NaSr2Ge2 (space group P4/mbm) by DFT-r2SCAN → net moment 0.00 μB per atom
rhombohedral NHF6 (space group #160) by r2SCAN+rVV10 → net moment 0.00 μB per atom
BiRhSe (space group Pbca) by r2SCAN+rVV10 → net moment 0.00 μB per atom
rhombohedral Bi8Te3 (space group #166) by vdW-DF-cx → net moment 0.00 μB per atom
CsRb2InAs2 (space group Ibam) by r2SCAN+rVV10 → net moment 0.00 μB per atom
orthorhombic VCs3Te3Se (space group #62) by r2SCAN+rVV10 → net moment 0.00 μB per atom
orthorhombic ordered Rb2Mg1.5Hg1.5Te4 (space group #23) by r2SCAN+rVV10 → net moment 0.00 μB per atom
ScTiCuAl4Si (space group Pmm2) by DFT-r2SCAN → net moment 0.00 μB per atom
triclinic ordered HgAs0.75P1.25 (space group #1) by r2SCAN+rVV10 → net moment 0.00 μB per atom
orthorhombic Ag2Dy2Ba3O5Te2 (space group #36) by r2SCAN+rVV10 (remark: 4f moments left out) → net moment 0.00 μB per atom
BaY3Te4 (space group R-3m) by r2SCAN+rVV10 → net moment 0.00 μB per atom
monoclinic Au5ZrSc4 (space group #12) by revTPSS → net moment 0.00 μB per atom
rhombohedral Ti2B2N (space group #166) by DFT-r2SCAN → net moment 0.00 μB per atom
hexagonal Pt3Rb4S5 (space group #193) by DFT-r2SCAN → net moment 0.00 μB per atom
tetragonal Nd3S4 (space group #122) by r2SCAN+rVV10 (remark: 4f moments left out) → net moment 0.00 μB per atom
hexagonal Ti3Mg2O8 (space group #186) by r2SCANh → net moment 0.00 μB per atom
trigonal ordered NaTa0.5Nb0.5O2 (space group #164) by DFT-r2SCAN → net moment 0.00 μB per atom
LaPd3O4 (space group Pm-3n) by DFT-r2SCAN → net moment 0.00 μB per atom
tetragonal Zn3As2 (space group #113) by DFT-r2SCAN → net moment 0.00 μB per atom
trigonal YTmO2BrCl (space group #156) by r2SCAN+D4 (remark: 4f moments left out) → net moment 0.00 μB per atom
Na2Au2Zn (space group I4/mmm) by DFT-r2SCAN → net moment 0.00 μB per atom
tetragonal AlBaGe3 (space group #107) by DFT-PBEsol → net moment 0.00 μB per atom
tetragonal Al2Mn3Si4 (space group #139) by DFT-r2SCAN (remark: the magnetic order is undecided) → net moment 0.11 μB per atom
BaZnOTe (space group R3m) by rev-vdW-DF2 → net moment 0.00 μB per atom